{"compound": "Ca4RuIr3Ga2Si2", "space_group": "Fmm2", "method": "r²SCAN+rVV10", "calculated band gap [eV]": 0.0}
{"compound": "Cu3Si", "space_group": "Pmm2", "method": "HISS", "calculated band gap [eV]": 0.0}
{"compound": "Al4GeHfO10", "space_group": "Amm2", "system": "pressure: 2.5 GPa", "method": "r²SCAN+D3(BJ)-ATM", "calculated band gap [eV]": 4.9}
{"compound": "CaOsPtSi2", "space_group": "I-4m2", "method": "PBEsol", "calculated band gap [eV]": 0.0}